DFT results

Formula & Symmetry & Case & Functional & Result \\
\hline
K₂SbNbO₆ & P4/mmm & at 10 GPa & PBEsol & unit-cell parameter a 3.920 Å; cell parameter along the c axis 7.807 Å; density 5.384 g/cc; ⟨d_NN⟩ 2.117 Å; minimum first-shell distance around O 1.949 Å; d_max from O to its first coordination shell 1.960 Å \\
WSnNa₂O₆ & R3̄ & - & mBJ & directionally averaged hole effective mass (harmonic mean) 3.175 m_0 \\
ordered Hf₀.₂₅Zr₀.₇₅O₂ & P4̄m2 & - & PBE & computed smallest valence-to-conduction band gap at the same k-point 4.139 eV \\
wurtzite CdSe & P63mc & +3% uniaxial strain along [0001] & PBEsol & mean strain normal to the load axis -0.923 % \\
CdPbSe₂ & R3̄m & at 1 GPa & r²SCAN & volume per atom 26 Å³ per atom \\
Al₅InAs₆ & Pmm2 & - & SevenNet-0 (machine-learned potential) & incompressibility 62 GPa \\
ZrSnSr₂O₆ & P4/mmm & - & PBEsol & volume per atom 14 Å³ per atom \\
β-quartz SiO₂ & - & +3% biaxial strain in the (11-20) plane, other dimensions held & non-SCC DFTB (tight binding) & E(ε) − E(0) 23.97 meV atom⁻¹; mean in-plane normal stress in the tension-positive convention 9.341 GPa \\